* (001)-oriented Sn$_{2}$Ni$_{3}$Sb$_{2}$ surface (C2/m), 15.3-Å-thick slab: DFT (PBEsol) DOS within ~0.2 eV of E$_{F}$ 0.509 states/eV per atom
* (100)-oriented rutile vanadium(IV) oxide surface, 11.3-Å-thick slab: DFT (PBEsol) DOS within ~0.2 eV of E$_{F}$ 0.471 states/eV per atom, spin polarization near E$_{F}$ 80.64 %, highest spin magnetic moment among all atomic sites 1.265 μB
* B19 MoIr (Pmma), (001) surface, 4.8 Å film: DFT (r2SCAN) DOS within ~0.2 eV of E$_{F}$ 1.055 states/eV per atom
* (100)-oriented TlNi$_{2}$S$_{2}$ surface (I4/mmm), 3.7-Å-thick slab: DFT-LDA DOS within ~0.2 eV of E$_{F}$ 0.636 states/eV per atom
* ScBN$_{2}$ (C2/m): DFT (PBE) DOS within ~0.2 eV of E$_{F}$ 0.123 states/eV per atom
* (11-20)-oriented AlCuAg$_{2}$ surface (P3m1), 5.7-Å-thick slab: DFT (PBE) (remark: doubtful) DOS within ~0.2 eV of E$_{F}$ 0.392 states/eV per atom
* (110)-oriented ZnCuAgPt surface (Pmm2), 8.9-Å-thick slab: optB88-vdW DOS within ~0.2 eV of E$_{F}$ 0.366 states/eV per atom
* InSb, (100) film, about 8 Å thick: DFT (PBEsol) DOS within ~0.2 eV of E$_{F}$ 0.467 states/eV per atom
* (10-10)-oriented Fe2P-type Pt$_{2}$Ge surface (P-62m), 11.8-Å-thick slab: DFT (PBE) DOS within ~0.2 eV of E$_{F}$ 0.311 states/eV per atom
* (100)-oriented tungsten diphosphide surface (C2/m), 7.4-Å-thick slab: DFT (PBEsol) DOS within ~0.2 eV of E$_{F}$ 0.508 states/eV per atom
* Cu$_{3}$Ni$_{2}$ (I4/mmm): DFT (PBEsol) (remark: doubtful) DOS within ~0.2 eV of E$_{F}$ 0.796 states/eV per atom
* NiTiS$_{2}$ (Imm2): DFT (r2SCAN) (remark: doubtful) DOS within ~0.2 eV of E$_{F}$ 0.298 states/eV per atom
* CoCuAl (F-43m), (110) surface, 9.7 Å film: DFT (PBEsol) DOS within ~0.2 eV of E$_{F}$ 0.840 states/eV per atom, highest spin magnetic moment among all atomic sites 1.030 μB
* (001)-oriented SnRh surface (P2$_{1}$3), 10.2-Å-thick slab: DFT-LDA DOS within ~0.2 eV of E$_{F}$ 0.527 states/eV per atom
* Ni$_{3}$Pd$_{2}$PtSi$_{3}$ (Amm2): DFT (r2SCAN) DOS within ~0.2 eV of E$_{F}$ 0.239 states/eV per atom
* Ti2CoAl3 (P4mm), (110) surface, 8.2 Å film: DFT (PBEsol) DOS within ~0.2 eV of E$_{F}$ 0.894 states/eV per atom